compound; functional; remark; activation energy for penetration of the sheet from its lowest-energy site [eV]
one Ga atom on free-standing graphene with a divacancy; HSE06+rVV10 on r2SCAN+rVV10 geometries; "not checked against measurements; leaving the opening costs more"; 3.00
one Ir atom on free-standing pristine monolayer 1H-MoS2, at 4% biaxial tension; rev-vdW-DF2 on r2SCAN+rVV10 geometries; not checked against measurements; 1.33
one Co atom on free-standing graphene with a divacancy whose 4 rim atoms each carry one H; RPBE on r2SCAN+rVV10 geometries; "not checked against measurements; assumes that the spin changes freely"; 1.37
single Ir atom on unsupported pristine trigonal-prismatic (1H) monolayer WSe2 at 2% equibiaxial tensile strain; rev-vdW-DF2 on r2SCAN+rVV10 geometries; "not checked against measurements; may not be converged"; 1.15